Simulation summary

At the rev-vdW-DF2 level, an ordered monolayer of the carboxylic acid C5H10O2 (R-COOH → RCOO* + ½ H2, R = butyl) on pristine Cu(100) (Γ = 3.94 molecules nm⁻², 1/cell) (remark: not checked against measurements) shows a monolayer formation energy per molecule from the uncoated substrate and the vapor (negative values favorable) of -1.17 eV, an area-normalized reaction energy with respect to the uncoated substrate and the vapor (negative values favorable) of -4.6 eV/nm² and a substrate workfunction (WF) before SAM deposition of 4.81 eV.
According to rev-vdW-DF2, an ordered monolayer of the thiol C12H23F3S (R-SH → RS* + H*, R = 12,12,12-trifluorododecyl, H* on a surface anion) on (001) face of bare monoclinic WO3 (Γ = 1.84 molecules nm⁻², 1/cell) (remark: not checked against measurements; protons moved, so the layer isn't quite the equation's product) has a monolayer formation energy per molecule from the uncoated substrate and the vapor (negative values favorable) of -1.84 eV and an area-normalized reaction energy with respect to the uncoated substrate and the vapor (negative values favorable) of -3.4 eV/nm².
According to BEEF-vdW on rev-vdW-DF2 geometries, an ordered monolayer of the amine C10H6F17N (R-NH2 → RNH2*, R = 1H,1H,2H,2H-perfluorodecyl) on pristine W(110) (Γ = 2.83 molecules nm⁻², 1/cell) (remark: not checked against measurements) has a monolayer formation energy per molecule from the uncoated substrate and the vapor (negative values favorable) of -1.82 eV and a substrate workfunction (WF) before SAM deposition of 5.07 eV.
At the r2SCAN+rVV10 on rev-vdW-DF2 geometries level, an ordered monolayer of the phosphonic acid C8H19O3P (R-PO(OH)2 → RPO3* + H2, R = octyl) on bare Ru(0001) (3.17 molecules per nm², 1 per cell) (remark: not checked against measurements) shows a monolayer formation energy per molecule from the uncoated substrate and the vapor (negative values favorable) of -2.59 eV and a substrate workfunction (WF) before SAM deposition of 5.17 eV.
At the rev-vdW-DF2 level, an ordered monolayer of the alkyne C10H18 (R-C≡CH → RCC* + ½ H2, R = octyl) on pristine Co(0001) (Γ = 4.76 molecules nm⁻², 1/cell) (remark: not checked against measurements) shows a monolayer formation energy per molecule from the uncoated substrate and the vapor (negative values favorable) of -2.66 eV, an area-normalized reaction energy with respect to the uncoated substrate and the vapor (negative values favorable) of -12.7 eV/nm² and a substrate workfunction (WF) before SAM deposition of 5.22 eV.
According to optB88-vdW on rev-vdW-DF2 geometries, an ordered monolayer of the silanetriol C12H28O3Si (O-H* + R-Si(OH)3 → O-Si(OH)2R* + H2O, R = dodecyl) on SiO2(101) (α-cristobalite, 4.9 single Si-OH/nm²) (Γ = 4.9 molecules nm⁻², 2/cell) (remark: not checked against measurements; the silanes aren't cross-linked) has a monolayer formation energy per molecule from the uncoated substrate and the vapor (negative values favorable) of -2.11 eV.
According to rev-vdW-DF2, an ordered monolayer of the amine C12H27N (R-NH2 → RNH2*, R = dodecyl) on bare anatase TiO2(101) (2.58 molecules per nm², 1 per cell) (remark: not checked against measurements) has a monolayer formation energy per molecule from the uncoated substrate and the vapor (negative values favorable) of -2.14 eV and an area-normalized reaction energy with respect to the uncoated substrate and the vapor (negative values favorable) of -5.5 eV/nm².
According to optB88-vdW on rev-vdW-DF2 geometries, an ordered monolayer of the thiol C8H18S (R-SH → RS* + ½ H2, R = octyl) on bare TiN(100) (4.48 molecules per nm², 2 per cell) (remark: not checked against measurements) has a monolayer formation energy per molecule from the uncoated substrate and the vapor (negative values favorable) of -2.13 eV.
At the BEEF-vdW on rev-vdW-DF2 geometries level, an ordered monolayer of the carboxylic acid C12H24O3 (R-COOH → RCOO* + H*, R = 11-hydroxyundecyl, H* on a surface anion) on (-111) face of bare monoclinic HfO2 (Γ = 4.58 molecules nm⁻², 2/cell) (remark: not checked against measurements) shows a monolayer formation energy per molecule from the uncoated substrate and the vapor (negative values favorable) of -2.26 eV.
According to rev-vdW-DF2, an ordered monolayer of the sulfonic acid C4H10O3S (R-SO3H → RSO3* + H*, R = butyl, H* on a surface anion) on bare α-Al2O3(0001) slab (Γ = 2.56 molecules nm⁻², 1/cell) (remark: not checked against measurements) has a monolayer formation energy per molecule from the uncoated substrate and the vapor (negative values favorable) of -3.17 eV and an area-normalized reaction energy with respect to the uncoated substrate and the vapor (negative values favorable) of -8.1 eV/nm².
According to r2SCAN+rVV10 on rev-vdW-DF2 geometries, an ordered monolayer of the carboxylic acid C19H38O2 (R-COOH → RCOO* + H*, R = octadecyl, H* on a surface anion) on bare monoclinic ZrO2(-111) (4.51 molecules per nm², 2 per cell) (remark: not checked against measurements) has a monolayer formation energy per molecule from the uncoated substrate and the vapor (negative values favorable) of -3.60 eV.
At the optB88-vdW on rev-vdW-DF2 geometries level, an ordered monolayer of the phosphonic acid C12H27O3P (R-PO(OH)2 → RPO3* + H2, R = dodecyl) on pristine Au(111) (Γ = 4.58 molecules nm⁻², 1/cell) (remark: not checked against measurements; without the herringbone reconstruction) shows a monolayer formation energy per molecule from the uncoated substrate and the vapor (negative values favorable) of -0.16 eV.
According to rev-vdW-DF2, an ordered monolayer of the phosphonic acid C6H2F5O3P (R-PO(OH)2 → RPO3H* + H*, R = pentafluorophenyl, H* on a surface anion) on bare Cu2O(111) (2.15 molecules per nm², 2 per cell) (remark: not checked against measurements; a non-stoichiometric surface may be more stable; a proton has passed between the heads, so the equation gives their average form; includes a rearrangement of the surface) has a monolayer formation energy per molecule from the uncoated substrate and the vapor (negative values favorable) of -2.60 eV and an area-normalized reaction energy with respect to the uncoated substrate and the vapor (negative values favorable) of -5.6 eV/nm².
At the r2SCAN+rVV10 on rev-vdW-DF2 geometries level, an ordered monolayer of the thiol C6H6S (R-SH → RS* + ½ H2, R = phenyl) on pristine Mo(110) (Γ = 4.09 molecules nm⁻², 2/cell) (remark: not checked against measurements) shows a monolayer formation energy per molecule from the uncoated substrate and the vapor (negative values favorable) of -2.94 eV and a substrate workfunction (WF) before SAM deposition of 4.77 eV.
According to rev-vdW-DF2, an ordered monolayer of the thiol C12H10S (R-SH → RS* + ½ H2, R = biphenyl-4-yl) on pristine Pt(111) (Γ = 4.28 molecules nm⁻², 2/cell) (remark: not checked against measurements) has a monolayer formation energy per molecule from the uncoated substrate and the vapor (negative values favorable) of -2.00 eV, an area-normalized reaction energy with respect to the uncoated substrate and the vapor (negative values favorable) of -8.6 eV/nm² and a substrate workfunction (WF) before SAM deposition of 5.99 eV.
At the r2SCAN+rVV10 on rev-vdW-DF2 geometries level, an ordered monolayer of the phosphonic acid C4H11O3P (R-PO(OH)2 → RPO3H* + ½ H2, R = butyl) on bare Ag(111) (3.47 molecules per nm², 1 per cell) (remark: not checked against measurements) shows a monolayer formation energy per molecule from the uncoated substrate and the vapor (negative values favorable) of -1.62 eV and a substrate workfunction (WF) before SAM deposition of 4.57 eV.